[HSE06] NbPtSi (#129): density of states within about 0.2 eV of the Fermi level = 0.338 states/eV per atom, shear modulus (Hill average) = 111.3 GPa, Young's modulus (Hill average) = 288.3 GPa, elastic constant C11 = 340.0 GPa, elastic constant C12 = 219.7 GPa, elastic constant C13 = 138.8 GPa
[PBEsol] Ti2V3Cr (R-3m): elastic constant C33 = 247.8 GPa, elastic constant C44 = 30.01 GPa, Poisson's ratio (Hill average) = 0.400, longitudinal speed of sound in a polycrystal = 6.123 km/s, transverse speed of sound in a polycrystal = 2.503 km/s, elastic Debye temperature = 349.6 K
[optB88-vdW] Ca2HfZrO6 (#12): hole mass (harmonic mean over directions) = 0.951 m_e
[PBEsol] Li3Lu2ScTe6 (#162): volume = 26 Å³ per atom